First-principles data

an O vacancy with added 2 H near the interface of Al2O3 on As-terminated In0.5Ga0.5As(001), 1.0 Å into the amorphous Al2O3 from interface 1, the upper As-terminated (001) face of In0.5Ga0.5As against Al2O3; r2SCAN meta-GGA (remark: one site in one model; shallow levels aren't counted; includes a wider rearrangement of the stack); stable charge state across the In0.5Ga0.5As band gap: 0.00 e